Calculated properties

crystal & space group & system & theory & remark & result \\
\hline
orthorhombic BaCdS$_{2}$ & Pnma, #62 & $\mathrm{Tl_{Cd}}$ center, 1/8 substitution & PBEsol & doubtful & total magnetic moment per cell 0.333 Bohr magnetons; maximum local spin moment 0.061 Bohr magnetons \\
monoclinic MgAgInSe$_{3}$ & Cm, #8 & - & PBEsol & - & cell volume per atom 26.9 A^3/atom \\
RuPt & P4/mmm & (110) surface, 5.7 Å film & vdW-DF-cx & doubtful: it includes the strain energy of another functional's geometry & surface formation energy 2.96 J m-2 \\
stannite Cu$_{2}$HgSiTe$_{4}$ & I$\bar{4}$2m, #121 & $\mathrm{Ru_{Si}}$ center, 1/5 substitution & PBEsol & - & ΔE$_{sub}$ 1.17 eV \\
VMo4Ge3 & I4/mcm & (101) surface, 6.5 Å film & PBEsol & - & surface formation energy 2.14 J m-2 \\
tetragonal ordered W$_{0.1}$Mo$_{0.9}$ (101) surface & P4/mmm, #123 & slab thickness = 9.2 Å & r2SCAN+SOC & - & electron work function 3.77 eV \\
rhombohedral Na$_{2}$CaSnBr$_{6}$ & R3, #146 & $\mathrm{Mg_{Na}}$ center (site 2 of 2), 1/6 substitution & PBEsol+SOC & - & total magnetic moment per cell 0.984 Bohr magnetons; maximum local spin moment 0.348 Bohr magnetons; maximum absolute site-resolved orbital moment m$_{orb}$ 0.008 Bohr magnetons \\
In3Ga4As7 & R3 & neutral As vacancy (site 1 of 3), 28-atom cell & HSE06 & - & calculated widest band gap in the vicinity of the Fermi level 0.719 eV; calculated HOMO-LUMO energy gap ΔE$_{HL}$ 0.000 eV \\
monoclinic Cs$_{2}$PbZn$_{2}$S$_{4}$ (010) surface & C2/m, #12 & slab thickness = 6.1 Å & HSE03+SOC & - & CBM depth below vacuum 1.29 eV \\
BaMn2Ge2 & I4/mmm & (100) surface, 6.0 Å film & SOGGA & - & magnetic moment 0.86 μB/atom \\
Nb6Mo5Cu & Immm & (001) surface, 20.2 Å film & PBEsol & - & electron work function 4.81 eV \\
tetragonal WCrB$_{2}$ (100) surface & I4$_{1}$md, #109 & slab thickness = 6.0 Å & HSE06 & - & electron work function 4.65 eV \\
tetragonal Hf$_{3}$FeRh$_{2}$ & P4/mmm, #123 & $\mathrm{Au_{Rh}}$ center, 1/8 substitution & PBEsol & - & ΔE$_{sub}$ 1.07 eV \\
MnPdNiGa & I-4m2 & - & PET-OMat-S (machine-learned potential) & - & cell volume per atom 13.5 A^3/atom \\
monoclinic Ca$_{8}$Mg$_{2}$Rh & C2/m, #12 & - & r²SCAN & - & lattice parameter a 19.03 Å; lattice constant b 5.781 Å; unit-cell edge length c 7.241 Å; volumetric mass density 2.105 g cm⁻³; mean nearest-neighbour distance 3.111 Å; lattice parameter β (conventional cell) 110.7 degrees \\
CrMn2Ni & Fm-3m & - & PET-OMat-S (machine-learned potential) & - & formation energy from the elements -0.02 eV atom⁻¹ \\